Calculated properties

DFT-PBEsol predicts that a neutral C interstitial in GeSiC2 in R3m (28-atom cell) has a largest shift of a host atom of 0.660 Å.
DFT-PBE predicts that the point defect O_i⁰ in titanium orthosilicate in Cmmm, orthorhombic (periodic cell with 24 atoms) has a largest shift of a host atom of 0.697 Å.
DFT-PBE gives the point defect V_O⁰ (next to 2 Zr) in ordered Hf0.25Zr0.75O2 in I-42m, tetragonal (periodic cell with 24 atoms) a largest shift of a host atom of 0.113 Å.
DFT-PBEsol predicts that the point defect Pb_i⁰ in rocksalt lead telluride in Fm-3m, cubic (periodic cell with 32 atoms) has a largest shift of a host atom of 0.342 Å.
DFT-PBEsol gives the point defect Te_i⁰ in ordered Cd0.25Hg0.75Te in Pmm2, orthorhombic (periodic cell with 32 atoms) a largest shift of a host atom of 1.330 Å.
DFT-PBEsol predicts that the point defect Zr_i⁰ in ZrWN2 in P-6m2, hexagonal (periodic cell with 32 atoms) has a largest shift of a host atom of 0.327 Å.
DFT-PBEsol predicts that the point defect Li_i⁰ in cubic yttrium oxide (periodic cell with 40 atoms) has a largest shift of a host atom of 0.245 Å.
DFT-r2SCAN predicts that the point defect O_i⁰ in IrPtPd2Si4 in Pm, monoclinic (periodic cell with 32 atoms) has a largest shift of a host atom of 0.517 Å.
DFT-PBE gives a neutral Cu interstitial in Li16Nb2N8O in R-3 (27-atom cell) a largest shift of a host atom of 1.105 Å.
DFT-PBEsol gives a neutral H interstitial in Ge3Si3N8 in R3 (28-atom cell) a largest shift of a host atom of 0.193 Å.
DFT-PBEsol predicts that the point defect F_i⁰ in rutile titanium dioxide in P42/mnm, tetragonal (periodic cell with 24 atoms) has a largest shift of a host atom of 1.689 Å.
r2SCAN+D3(BJ) predicts that the point defect H_i⁰ in PdTaNbS6 in Cm, monoclinic (periodic cell with 27 atoms) has a largest shift of a host atom of 0.090 Å.
DFT-PBEsol predicts that the point defect V_O⁰ (site 3 of 3) in CSi2O6 in C2, monoclinic (periodic cell with 36 atoms) has a largest shift of a host atom of 0.607 Å.
DFT-PBE predicts that a neutral O vacancy (site 2 of 4) in Sn2GeSiO8 in Cmm2 (24-atom cell) has a largest shift of a host atom of 0.611 Å.
DFT-PBE predicts that a neutral B interstitial in LaFe4Sb12 in Im-3 (34-atom cell) has a largest shift of a host atom of 0.455 Å.
DFT-PBEsol predicts that a neutral Ti interstitial in TiSiC2 in P3m1 (36-atom cell) has a largest shift of a host atom of 0.536 Å.